Simulation summary

At the optPBE-vdW level, orthorhombic ordered W0.5Mo0.5Al [Pmmm, no. 47] shows a computed electronic band gap of 0.0 eV.